Calculated properties

crystal, symmetry, theory, remark, mixing energy relative to NaBiTi2O6 and NaBiZr2O6 in the C2/m structure [meV/atom]
Bi1 Na1 O6 Ti1 Zr1, "Cm, No. 8", PBE0, doubtful: it includes the strain energy of another functional's geometry, 2.131